Simulation summary

a Cu self-adatom on Cu(111) with 25 at.% W in the outermost layer was studied in GGA-PBEsol (remark: not checked against measurements; the added element's arrangement is assumed), where its hopping diffusion barrier in the easiest direction equals 0.091 eV and its barrier for exchange with a surface atom equals 0.461 eV. Within GGA-PBEsol, a single Mo adatom on the W(110) surface whose outermost layer is one-quarter Ge (remark: not checked against measurements; the adatom is metastable, as it's lower once it enters or rearranges the surface; the added element's arrangement is assumed) is found to have a hopping diffusion barrier in the easiest direction of 0.895 eV and a barrier for exchange with a surface atom of 0.304 eV. a single Cu adatom on Ru(0001) was studied in r2SCAN+rVV10 (remark: this method missed its lab check on barriers; the program warned about an electronic state), where its hopping diffusion barrier in the easiest direction equals 0.125 eV.